Calculated properties

With r2SCAN+rVV10, we obtain for As₂SeS₂ (space group P2₁/c, monoclinic) a density ρ of 4.04 g cm⁻³, a decomposition energy (negative if stable) of 20 meV per atom and an E_coh of 3.15 eV per atom.
With HSE06, we obtain for LuAlGeO₅ (space group Pbam, orthorhombic) a theoretical band gap Eg of 5.73 eV.
Calculations on AgBS₂ (space group R3c, rhombohedral) with HSE06 yield a theoretical band gap Eg of 2.79 eV.
With time-dependent r2SCAN, we obtain for Ru₃Ir (space group P6₃/mmc, hexagonal) a TDDFT principal electron energy-loss peak position of 31.6 eV.
Calculations on the (10-11) face of Cs₆PtBi₂ (space group R-3m, rhombohedral) with r²SCAN yield a workfunction of 1.50 eV.
Calculations on NaCa₂Lu₂AsS₄ (space group C2/m, monoclinic) with r²SCAN yield a theoretical band gap Eg of 0.82 eV.
Calculations on ordered In₀.₅Ga₀.₅Se (space group R3m, rhombohedral) with r2SCAN+rVV10 yield a theoretical band gap Eg of 0.88 eV.
With r²SCAN, we obtain for PbThMo₁₀Re₂Se₄S₁₂ (space group P-1, triclinic) an elastic shear modulus of 49 GPa and a Young's modulus of 124 GPa.
Calculations on Ca₂SiSe₄ (space group Pnma, orthorhombic) with HSEsol yield a theoretical Eg (direct) of 3.41 eV, a theoretical band gap with SOC of 3.38 eV, a density ρ of 3.63 g cm⁻³ and a decomposition energy (negative if stable) of 6 meV per atom.
Calculations on the (001) surface of NiCr2O7 (space group P-1) with r2SCAN+U yield a surface energy per unit area of 0.26 J/m².
Calculations on Al2GeO5 (space group Pnnm) with HSE06 yield a magnetic moment of 0.00 μB/atom.
Calculations on calcium titanium oxide (CaTiO₃) (space group R3c, rhombohedral) with r²SCAN yield a ΔHf of -3.45 eV per atom. Experiment gives CaTiO3 (monoclinic) a formation enthalpy of -1662 kJ/mol.
Calculations on the (0001) surface of Be7SnTe8 (space group P3m1) with r2SCAN+rVV10 yield a surface energy per unit area of 0.29 J/m².
With r²SCAN, we obtain for CaMo6S8 (space group P-1) a magnetic moment of 0.00 μB/atom.
With r²SCAN, we obtain for the (311) face of Y₄ZrRuRhN (space group C2, monoclinic) a surface energy per unit area of 1.39 J/m².
Calculations on CuScS2 (space group P3m1) with r²SCAN yield an elastic shear modulus of 41 GPa and a Young's modulus of 107 GPa.